DFT results

DFT-r2SCAN gives tetragonal SnCrPdO6 (space group P42nm, #102) a G of 91.5 GPa, a Young modulus of 242 GPa, a Poisson's ratio of 0.32, a crystal density of 6.43 g/cc, a bulk modulus B of 226 GPa and a universal elastic anisotropy (AU) of 2.4. DFT-r2SCAN predicts that orthorhombic GaAuNbTi (space group Pmmm, #47) has a reflectivity for light of wavelength 450 nm of 47 %, a reflectivity for light of wavelength 550 nm of 47 %, a reflectivity for light of wavelength 633 nm of 52 % and a reflectivity for light of wavelength 650 nm of 53 %. r²SCAN with spin–orbit coupling gives trigonal Be2YLiH8 (space group P-3m1, #164) a r2SCAN gap with SOC of 3.62 eV. DFT-r2SCAN predicts that triclinic PbMoO6Se (space group P-1, #2) has a 6s orbital population per Pb atom (occupied states) of 1.9, a centroid of the occupied Pb 6s PDOS (E_VBM = 0) of -5.07 eV, a 6p orbital population per Pb atom (occupied states) of 0.8, a centroid of the occupied Pb 6p PDOS (E_VBM = 0) of -3.57 eV, a 4d orbital population per Mo atom (occupied states) of 3.4 and a centroid of the occupied Mo 4d PDOS (E_VBM = 0) of -4.50 eV. r²SCAN+rVV10 predicts that monoclinic C11H14Cl2O (space group P21, #4) has a K0 of 11 GPa. r²SCAN+rVV10 gives rhombohedral In3Te (space group R-3m, #166) an In–Te nearest-neighbor distance of 3.07 Å and a NN In–In separation of 3.08 Å. r²SCAN+U+rVV10 predicts that Ag2CuPdCl6 (space group P1) has a mean local plus induced spin moment per Cu atom of 1 μ_B. r²SCAN shifted to the HSE06 gap predicts that monoclinic ZnSr2AsN (space group P21/m, #11) has a refractive index at 589 nm at 5° to the c axis of 2.87, a n(589 nm) nearly ⊥ bc of 3.25 and a RI at 589 nm (along b) of 3.56. DFT-r2SCAN predicts that orthorhombic Pt3Pd2Mo (space group Cmmm, #65) has a formation energy of -0.20 eV atom⁻¹. DFT-r2SCAN predicts that monoclinic Fe2Mn (space group C2/m, #12) has a NN Fe–Fe separation of 2.46 Å and a NN Mn–Mn separation of 2.50 Å. DFT-r2SCAN predicts that hexagonal Ni9ZrSc2 (space group P63/mmc, #194) has a Zr quadrupolar coupling magnitude of 33.4 MHz and a maximum zirconium nuclear quadrupole resonance (NQR) frequency of 10.0 MHz. DFT-r2SCAN predicts that triclinic Al2CuSe3S (space group P1, #1) has a volume scaling exponent of the magnetic moment of 0.25 and a bulk modulus B of 39.6 GPa. DFT-r2SCAN predicts that Hf2Zr3Ga3 (space group P63/mcm) has a formation energy of -0.56 eV atom⁻¹. DFT-r2SCAN predicts that CrNiSi (space group Pnma) has an average Bader volume of Cr of 10.8 Å3, an average Bader volume of Ni of 12.8 Å3 and an average Bader volume of Si of 13.3 Å3. DFT-r2SCAN predicts that tetragonal BiTlRb2O4 (space group I-4, #82) has an energy offset between the first and second valence bands of 1.96 eV. DFT-r2SCAN gives orthorhombic ULa2N4 (space group Pbam, #55) an elastic stiffness C11 of 266 GPa, an elastic stiffness C12 of 118 GPa, an elastic stiffness C13 of 87.3 GPa, an elastic stiffness C22 of 210 GPa, an elastic stiffness C23 of 114 GPa and an elastic stiffness C33 of 265 GPa. r²SCAN+rVV10 predicts that the 57Fe Mössbauer parameters of tetragonal FeKP (space group P4/nmm, #129) has a Fe Mössbauer isomer shift with respect to α-iron of 0.24 mm/s, a Mössbauer quadrupole splitting of iron of 0.53 mm/s, an electric field gradient (EFG) Vzz at iron nuclei of 3.16 ×10²¹ V/m², an EFG asymmetry parameter η at the Fe site of 0.08 and a spin moment projected onto the Fe atomic sphere of 2.59 μ_B. DFT-r2SCAN predicts that orthorhombic RuTiHf (space group Imma, #74) has an abs. cross section per particle volume (small sphere in water, 400–700 nm) of 11 μm²/μm³ and an abs. cross section per particle volume (small sphere in water, 700–1350 nm) of 3.7 μm²/μm³. r²SCAN+U predicts that triclinic TiMn7Ca7SrO21 (space group P1, #1) has an intraband plasma frequency of 1.40 eV, an rms Fermi velocity ⟨v_F²⟩^(1/2) of 3.28 ×10⁵ m/s, a λ × ρ0 of 88.2 ×10⁻¹⁶ Ω m², a minimum plasma energy ħω_p of 1.28 eV, a highest plasma frequency ωp in any direction of 1.59 eV and a product of resistivity and electron mean free path along the most favourable axis of 73.3 ×10⁻¹⁶ Ω m². DFT-r2SCAN gives cubic Zr5Mg24 (space group I-43m, #217) a NN Mg–Mg separation of 2.79 Å and a Mg–Zr nearest-neighbor distance of 3.10 Å. r²SCAN+rVV10 predicts that monoclinic PuSrTl2Cl8 (space group P2/m, #10) has an absolute local spin moment on Pu including SOC of 3.86 μ_B. DFT-r2SCAN predicts that monoclinic Al4Au2Sr3 (space group C2/m, #12) has a resistivity × MFP, worst axis of 46.6 ×10⁻¹⁶ Ω m². DFT-r2SCAN predicts that Hf6RhAs2 (space group P-62m) has a 5d-projected local density of states at the Fermi level per eV per hafnium atom of 0.65, a 4d-projected local density of states at the Fermi level per eV per rhodium atom of 0.26, a 4s-projected local density of states at the Fermi level per eV per arsenic atom of 0.008 and a 4p-projected local density of states at the Fermi level per eV per arsenic atom of 0.054. DFT-r2SCAN predicts that tetragonal TiOF2 (space group P4/mmm, #123) has a formation energy of -3.46 eV atom⁻¹.